First-principles data

RPBE on rescaled r²SCAN geometries gives a free-standing 0.63 nm thick (110) film of RuAl (Pm-3m) (3 atomic layers) (remark: this method missed its lab check on elements' work functions) a WF of 4.58 eV.
rev-vdW-DF2 gives the tungsten (110) surface with adsorbed NH (1.14 nm² surface supercell) a work function Φ at 7.0 nm⁻² of 3.23 eV, a Bader net charge per adsorbed species (mean) at 7.0/nm² of -0.96 e, a work function Φ at 8.8 nm⁻² of 2.93 eV, a Bader net charge per adsorbed species (mean) at 8.8/nm² of -0.96 e, a work function Φ at 10.5 nm⁻² of 2.79 eV and a Bader net charge per adsorbed species (mean) at 10.5/nm² of -0.96 e.
r²SCAN+rVV10 predicts that one K adatom on unsupported graphene with a double vacancy whose 4 dangling bonds are each capped by one H (adsorbed state, 74-atom supercell of the sheet) has a Φ (atom side) of 2.64 eV.
r2SCAN predicts that a free-standing 1.72 nm diameter [001] nanowire of CuAl2 (I4/mcm) (78 atoms per repeat, as Al52Cu26) (remark: this method missed its lab check on elements' work functions) has a WF of 4.45 eV.
rev-vdW-DF2 predicts that atomic rhodium adsorbed as a layer on Al/Rh-terminated RhAl(110) (1.01 nm² surface supercell) (remark: lies above a mixture of thinner and denser layers in rev-vdW-DF2) has a work function Φ at 9.9 nm⁻² of 5.06 eV, a Bader net charge per adsorbed species (mean) at 9.9/nm² of -0.48 e, a work function Φ at 11.9 nm⁻² of 5.14 eV, a Bader net charge per adsorbed species (mean) at 11.9/nm² of -0.44 e, a work function Φ at 13.8 nm⁻² of 5.20 eV and a Bader net charge per adsorbed species (mean) at 13.8/nm² of -0.41 e.
RPBE on rescaled r²SCAN geometries gives a self-supporting film (orientation (111), thickness 1.86 nm) of nickel disilicide (NiSi₂) (#225) (18 atomic layers, Si termination top and bottom, bulk-truncated d12(Si–Ni) = 0.78 Å) (remark: this method missed its lab check on elements' work functions) a WF of 4.50 eV.
RPBE//r²SCAN+rVV10 predicts that initially clean cubic TaN(100) after adsorption of 20.8 F atoms per nm² (surface unit cell of 0.77 nm²) (remark: a rebuilt layer, which a real surface needn't reach; r2SCAN+rVV10's magnetism here may be an artefact; the slab may be too thin; the starting surface has a lower form) has a work function (WF) of 5.57 eV and a modification-induced work function change, ΔΦ of 2.63 eV.
rev-vdW-DF2 gives H-covered CoSi(100) surface with Co/Si termination (atomic H adlayer) (1.17 nm² surface supercell) a work function Φ at 12.8 nm⁻² of 4.77 eV, a Bader net charge per adsorbed species (mean) at 12.8/nm² of -0.35 e, a work function Φ at 15.4 nm⁻² of 4.63 eV, a Bader net charge per adsorbed species (mean) at 15.4/nm² of -0.37 e, a work function Φ at 17.9 nm⁻² of 4.51 eV and a Bader net charge per adsorbed species (mean) at 17.9/nm² of -0.38 e.
rev-vdW-DF2 predicts that the molybdenum (111) surface with adsorbed NH (1.2 nm² surface supercell) has a work function Φ at 7.5 nm⁻² of 3.10 eV and a Bader net charge per adsorbed species (mean) at 7.5/nm² of -0.97 e.
RPBE//r²SCAN+rVV10 predicts that initially clean Au(100) after adsorption of 17.8 Br atoms per nm² (surface unit cell of 1.34 nm²) (remark: a rebuilt layer, which a real surface needn't reach; r2SCAN+rVV10 missed its lab check on level shifts) has a work function (WF) of 6.00 eV and a modification-induced work function change, ΔΦ of 1.15 eV.
rev-vdW-DF2 predicts that an adlayer of OH on the Si termination of TaSi₂(10-12) (1.53 nm² surface supercell) (remark: the surface itself rearranges; may be far too high, as forms that rebuild the surface were set aside) has a work function Φ at 13.8 nm⁻² of 3.98 eV, a Bader net charge per adsorbed species (mean) at 13.8/nm² of -0.80 e, a work function Φ at 17.7 nm⁻² of 3.07 eV and a Bader net charge per adsorbed species (mean) at 17.7/nm² of -0.81 e.
r²SCAN+rVV10 predicts that Ru(0001), with a quarter layer of O in hcp hollows (2×2), after adsorbing 4.0 F per nm² (1.01 nm² cell) (remark: this method missed its lab check on level shifts) has a work function (WF) of 6.78 eV and a modification-induced work function change, ΔΦ of 1.49 eV.
rev-vdW-DF2 gives adsorbed layer of C atoms on Al-terminated NiAl(100) (1.0 nm² surface supercell) (remark: the surface itself rearranges; at best metastable in rev-vdW-DF2) a work function Φ at 10.0 nm⁻² of 4.29 eV and a Bader net charge per adsorbed species (mean) at 10.0/nm² of -2.54 e.
r²SCAN+rVV10 predicts that initially clean Ag(111) after adsorption of 13.9 Cl atoms per nm² (surface unit cell of 0.86 nm²) (remark: a rebuilt layer, which a real surface needn't reach; this method missed its lab check on level shifts) has a work function (WF) of 5.96 eV and a modification-induced work function change, ΔΦ of 1.45 eV.
r²SCAN+rVV10 predicts that one Hf atom on free-standing graphene with a divacancy whose 4 rim atoms are replaced by N (where it lands, in a periodic sheet of 70 atoms) has a Φ (atom side) of 3.73 eV.
r²SCAN+rVV10 predicts that one Pt adatom on free-standing graphene with an isolated C vacancy at a biaxial tensile strain of 2% (adsorbed state, 71-atom supercell of the sheet) has a Φ (atom side) of 4.17 eV.
rev-vdW-DF2 predicts that the CH₂CHCH₂ adsorbate layer on the mixed Ni–Si termination of NiSi(010) (axis convention b < a < c) (1.16 nm² surface supercell) (remark: the surface itself rearranges) has a work function Φ at 1.7 nm⁻² of 4.31 eV and a Bader net charge per adsorbed species (mean) at 1.7/nm² of -1.62 e.
RPBE//r²SCAN+rVV10 predicts that initially clean Cu(111) after adsorption of 6.1 F atoms per nm² (surface unit cell of 0.66 nm²) (remark: r2SCAN+rVV10 missed its lab check on level shifts) has a work function (WF) of 5.59 eV and a modification-induced work function change, ΔΦ of 0.93 eV.
rev-vdW-DF2 gives an adlayer of MeCp on Si-terminated PtSi(011) (axes b < a < c) (1.58 nm² surface supercell) a work function Φ at 0.6 nm⁻² of 4.61 eV, a Bader net charge per adsorbed species (mean) at 0.6/nm² of -1.07 e, a work function Φ at 1.3 nm⁻² of 4.30 eV, a Bader net charge per adsorbed species (mean) at 1.3/nm² of -1.12 e, a work function Φ at 1.9 nm⁻² of 4.06 eV and a Bader net charge per adsorbed species (mean) at 1.9/nm² of -1.15 e.
rev-vdW-DF2 predicts that an adlayer of N(CH3)2 on Si-terminated C49-TiSi2(021) (axes a < c < b) (1.36 nm² cell) has a work function Φ at 0.7 nm⁻² of 4.46 eV, a Bader net charge per adsorbed species (mean) at 0.7/nm² of -0.75 e, a work function Φ at 1.5 nm⁻² of 4.03 eV, a Bader net charge per adsorbed species (mean) at 1.5/nm² of -0.76 e, a work function Φ at 2.2 nm⁻² of 3.82 eV and a Bader net charge per adsorbed species (mean) at 2.2/nm² of -0.75 e.
r²SCAN+rVV10 gives a fully strained (unrelaxed in-plane) epitaxial Co layer on Al(100) (2 ML coverage) a workfunction of 4.04 eV, a shortest bond from the contact layer to a substrate Al atom of 2.53 Å, an abs(ms) per atom in the topmost layer, Hirshfeld partitioning of 2.08 Bohr magnetons and a first moment of the top layer's d-projected DOS relative to EF of -1.89 eV.
r2SCAN gives a self-supporting film (orientation (100), thickness 0.77 nm) of iridium (Ir) (#225) (4-atomic-layer slab, ordered N adsorption on the top side at a coverage of 6.7 × 10¹⁴ atoms/cm²) (remark: this method missed its lab check on elements' work functions) an average work function of the top and bottom surfaces of 5.46 eV.
rev-vdW-DF2 predicts that an adlayer of TiCp on N/Ti-terminated TiN(100) (1.34 nm² surface supercell) has a work function Φ at 0.7 nm⁻² of 3.48 eV, a Bader net charge per adsorbed species (mean) at 0.7/nm² of 0.44 e, a work function Φ at 2.2 nm⁻² of 3.51 eV, a work function Φ at 3.7 nm⁻² of 3.44 eV, a Bader net charge per adsorbed species (mean) at 3.7/nm² of 0.29 e and a work function Φ at 5.2 nm⁻² of 3.06 eV.
r²SCAN+rVV10 gives one W atom on free-standing graphene with a six-atom hole (one ring) whose 6 rim atoms each carry one H (where it lands, in a periodic sheet of 72 atoms) a Φ (atom side) of 4.18 eV.
r²SCAN+rVV10 gives individual Y atom on free-standing graphene with a pore-6 defect (six atoms of one ring removed), its 6 edge atoms each decorated with a single H (adsorbed state, 72-atom supercell of the sheet) a Φ (atom side) of 3.60 eV.
rev-vdW-DF2 gives the platinum (111) surface with adsorbed CH₂CHCH₂ (1.29 nm² surface supercell) a work function Φ at 0.8 nm⁻² of 5.31 eV, a Bader net charge per adsorbed species (mean) at 0.8/nm² of 0.08 e, a work function Φ at 1.6 nm⁻² of 4.84 eV, a Bader net charge per adsorbed species (mean) at 1.6/nm² of 0.03 e, a work function Φ at 2.3 nm⁻² of 4.49 eV and a Bader net charge per adsorbed species (mean) at 2.3/nm² of -0.01 e.
r2SCAN gives a self-supporting film (orientation (111), thickness 0.69 nm) of aluminum (Al) (#225) (3-atomic-layer slab, ordered F adsorption on the top side at a coverage of 7.3 × 10¹⁴ atoms/cm²) (remark: this method missed its lab check on elements' work functions; partly reconstructed from the ideal cut) an average work function of the top and bottom surfaces of 4.21 eV.
rev-vdW-DF2 gives CH overlayer on tetragonal MoSi₂(112) with Si termination (1.24 nm² surface supercell) a work function Φ at 0.8 nm⁻² of 4.45 eV, a Bader net charge per adsorbed species (mean) at 0.8/nm² of -1.67 e, a work function Φ at 3.2 nm⁻² of 4.19 eV, a Bader net charge per adsorbed species (mean) at 3.2/nm² of -1.69 e, a work function Φ at 9.7 nm⁻² of 3.45 eV and a Bader net charge per adsorbed species (mean) at 9.7/nm² of -1.79 e.
r²SCAN+rVV10 predicts that a fully strained (unrelaxed in-plane) epitaxial Pd layer on Cu(110) (3 ML coverage) has a workfunction of 4.99 eV, a shortest bond from the contact layer to a substrate Cu atom of 2.58 Å, a mean Bader charge per first-layer atom of -0.16 e, an abs(ms) per atom in the topmost layer, Hirshfeld partitioning of 0.00 Bohr magnetons and a first moment of the top layer's d-projected DOS relative to EF of -1.87 eV.
rev-vdW-DF2 gives C adatom layer on the (111) face of rhodium (1.01 nm² surface supercell) (remark: the surface itself rearranges) a work function Φ at 12.9 nm⁻² of 6.05 eV and a Bader net charge per adsorbed species (mean) at 12.9/nm² of -0.24 e.
r²SCAN+rVV10 predicts that one Ga atom on free-standing graphene with a divacancy (where it lands, in a periodic sheet of 70 atoms) has a Φ (atom side) of 4.32 eV.
r2SCAN predicts that a self-supporting film (orientation (111), thickness 1.12 nm) of AlIr (#221) (13-atomic-layer slab with two Al-terminated surfaces) (remark: this method missed its lab check on elements' work functions) has a WF of 4.80 eV.